Computed values

Compound & Space group & Case & Theory & Remark & Result \\
\hline
calcium lead uranium oxide (CaPb₂UO₆) & P2₁/c & (001) face, PbO-terminated, with O beneath, from the bulk band edges & hybrid DFT (HSE06) & - & electron affinity (EA) 2.79 eV \\
CuCdAlTe3 & Cm & Mg on Al's site, in the growth that favours it most & r²SCAN+rVV10 with HSE06 band edges & further charges may be stable & formation energy with the Fermi level at midgap -0.12 eV \\
zinc-blende GaAs & F-43m & C on As's site next to Te on As's site & hybrid DFT (HSE06) & - & pair binding energy (C_As′ + Te_As• -> (C_As–Te_As)×, positive if bound) 0.35 eV \\
copper hafnium telluride (Cu₂HfTe₃) & C2/m & Te vacancy (V_Te), Wyckoff site 4i, x = 0.42, y = 0, z = 0.64 & r²SCAN with HSE06 band edges & - & ZPL position for electron capture by a center of charge +1 0.37 eV; Franck–Condon shift for electron capture at charge +1 0.79 eV \\